formula, space group, method, heat of formation [eV/atom]
tetragonal Cu2NaO4, I4_1/a, r²SCAN, -0.8
BaAlO2(O2), P1, r²SCAN, -2.4
Mg2SnMoSe6, P21/m, r²SCAN+rVV10, -0.9
trigonal Mn2VLa, P-3m1, r²SCAN, -0.1
LaV3O6, P63, r²SCAN+U, -2.8
Ni3Tl2S2, R-3m, r²SCAN, -0.3
monoclinic Al2PdO4, C2/m, r²SCAN, -2.4
trigonal GaY2P3, P3m1, r²SCAN+rVV10, -1.4